Calculated properties

Hg3ZnS2Te2 in No. 156, (0001) in-plane biaxial strain of +2.4%
functional: LDA
volume: 27.9 Å³/atom

CaSnS2 in No. 74
functional: r2SCAN
volume: 24.1 Å³/atom

ZrHf2GeO8 in No. 8
functional: r2SCAN
volume: 13.1 Å³/atom

Rb4TaNb3N8 in No. 81
functional: SevenNet-l3i5 (machine-learned potential)
volume: 20.4 Å³/atom